| Crystal | System | Theory | Remark | net Ir atom uptake per ALD cycle at 200 °C [atoms/nm²] |
|---|---|---|---|---|
| thermal ALD of Ir on Ir(111) from IrH(CO)4, then NH3, then H2 | doses: 10 Pa for 2 s then 100 Pa for 10 s then 100 Pa for 10 s, with 5 s purges | a mean-field microkinetic model on r2SCAN+rVV10//rev-vdW-DF2 (worse than guessing on published processes) | this model missed its lab check; the model has no sink for the precursor's carbon, so any that stays limits growth; unlimited, CVD-like growth from an endless supply of gas | 310 |